First-principles data

## GaP, La replacing Ga
r²SCAN results
remark: this charge state isn't settled
shortest La–P separation, defect charge +2: 2.74 angstrom
off-centre displacement of the La atom at charge +2: 1.05 angstrom
shortest La–P separation, defect charge +1: 2.70 angstrom
off-centre displacement of the La atom at charge +1: 0.85 angstrom
shortest La–P separation, defect charge 0: 2.66 angstrom
off-centre displacement of the La atom at charge 0: 0.96 angstrom

## zinc-blende BP in F-43m, La on B's site
r²SCAN results
shortest La–P separation, defect charge +1: 2.49 angstrom
off-centre displacement of the La atom at charge +1: 0.80 angstrom
shortest La–P separation, defect charge 0: 2.55 angstrom
off-centre displacement of the La atom at charge 0: 0.79 angstrom